DFT results

Cd2HgS2Se (Imm2); HSE06; formation energy -0.61 eV/atom
lithium ruthenium oxide (LiRuO3) (C2/m, No. 12); r2SCAN; formation energy -1.42 eV/atom
Ca2MgS3 (P-3m1); HSE06; formation energy -2.06 eV/atom
magnesium mercury sulfide (MgHg2S3) (Cmc21, No. 36); SevenNet-0 (machine-learned potential); formation energy -0.54 eV/atom